DFT results

A (001) film of Ba4InO (about 9 Å thick (on the ordered crystal's own axes), with Sr for the outermost Ba) was studied in rev-vdW-DF2, where its density of states within about 0.2 eV of the Fermi energy equals 0.968 states/eV per atom. A thin film exposing the (111) face of CoPt<sub>3</sub> (about 11 Å thick, with iron in place of the outermost cobalt) was studied in HSE03, where its density of states within about 0.2 eV of the Fermi energy equals 0.560 states/eV per atom, its spin polarisation of the electronic states near the Fermi level equals -2.85 % and its highest spin moment of any atom equals 3.765 μB. Within HSE06, the (001) surface of YAgSi (Pnma) (11.9 Å film) is found to have a density of states within about 0.2 eV of the Fermi energy of 0.243 states/eV per atom. Within HSE06, a (100)-oriented surface of CaRhGa<sub>3</sub> (I4mm) (t<sub>film</sub> = 10.5 Å) is found to have a density of states within about 0.2 eV of the Fermi energy of 0.389 states/eV per atom.